With r²SCAN+U+rVV10, we obtain for GaO8V3 [Cm, No. 8] a V/N of 11.3 Å³ per atom.

Calculations on Be3Ge2SiAs6 [Fdd2] with r²SCAN+rVV10 yield a V/N of 19.3 Å³ per atom.

With r²SCAN+rVV10, we obtain for BeTe [P42/mnm, No. 136] a V/N of 23.5 Å³ per atom.

Calculations on Ca2F6Sr [P-3m1, No. 164] with r²SCAN+rVV10 yield a V/N of 14.2 Å³ per atom.

With r2SCAN meta-GGA, we obtain for CsPt8Si8 [P-1, No. 2] a V/N of 19.2 Å³ per atom.

With r2SCAN meta-GGA, we obtain for InNi2O6Rh [R3, No. 146] a V/N of 10.3 Å³ per atom.

Calculations on Ge2P3RbSi [Pmc21, No. 26] with HSEsol yield a V/N of 25.5 Å³ per atom.

With r2SCAN meta-GGA, we obtain for Ga3MoTi5 [P63/mcm, No. 193] a V/N of 15.8 Å³ per atom.

Calculations on Cd4ZnBe3S8 [P1] with r²SCAN+rVV10 yield a V/N of 19.6 Å³ per atom.

Calculations on Ag24As7PS32 [Cm, No. 8] with r²SCANh yield a V/N of 22.5 Å³ per atom.

Calculations on FeMg8Mo15O32 [R-3m, No. 166] with r²SCAN+U yield a V/N of 12.0 Å³ per atom.

With r²SCAN+rVV10, we obtain for CF35OP7S [P3m1, No. 156] a V/N of 13.4 Å³ per atom.

With r²SCAN+rVV10, we obtain for Mo14O76TeV14 [P1, No. 1] a V/N of 13.1 Å³ per atom.

With r2SCAN meta-GGA, we obtain for LaS3Sc [Pnma, No. 62] a V/N of 21.7 Å³ per atom.

Calculations on BaCaIn2Pd3PtTl2 [Pm, No. 6] with DFT (PBEsol) yield a V/N of 23.6 Å³ per atom.

Calculations on Ta13O33 [C2/m] with r2SCAN meta-GGA yield a V/N of 14.4 Å³ per atom.

With r²SCAN+rVV10, we obtain for Br4F3HRb8 [R-3m, No. 166] a V/N of 30.3 Å³ per atom.

Calculations on CNNbTi [P4/mmm, No. 123] with r2SCAN meta-GGA yield a V/N of 10.4 Å³ per atom.

Calculations on CuO6Sr3 [P21/c, No. 14] with r²SCAN+U yield a V/N of 14.6 Å³ per atom.

With r2SCAN meta-GGA, we obtain for CMg6Zr2 [P-3m1, No. 164] a V/N of 21.3 Å³ per atom.

Calculations on PbY7Bi8Te24 [R3m] with r²SCAN+rVV10 yield a V/N of 35.0 Å³ per atom.

With HSE06 hybrid DFT, we obtain for CuMg2InW4O16 [P2/c] a V/N of 11.4 Å³ per atom.

With r2SCAN meta-GGA, we obtain for CNZr2 [P63/mmc, No. 194] a V/N of 12.8 Å³ per atom.

Calculations on Pt4SbSn3 [P63/mmc, No. 194] with r2SCAN meta-GGA yield a V/N of 20.4 Å³ per atom.